DFT results

cubic ordered Sr$_{0.75}$Ca$_{0.25}$O (Pm$\bar{3}$m, No. 221) / PBE+D3 (remark: doubtful: it includes the strain energy of another functional's geometry) / mixing energy relative to SrO and CaO in the Fm$\bar{3}$m structure 35.18 meV per atom